First-principles data

| Compound | Symmetry | System | Theory | Remark | Result |
|---|---|---|---|---|---|
| α-aluminum(III) oxide | #167 | aluminum-site calcium next to aluminum-site silicon, -1 charge state, S = 1/2, symmetry close to C1 | HSE06 | this charge is never the stable one | spin population summed over all Al atoms 0.04 electrons; spin population summed over all Ca atoms 0.00 electrons; spin population summed over all O atoms 0.45 electrons; spin population summed over all Si atoms 0.51 electrons |
| aluminium nitride | - | aluminum-site boron next to aluminum-site silicon, 0 charge state, S = 1/2, symmetry close to C1 | HSE06 | - | spin population summed over all Al atoms 0.27 electrons; spin population summed over all B atoms 0.47 electrons; spin population summed over all N atoms 0.25 electrons; spin population summed over all Si atoms 0.00 electrons |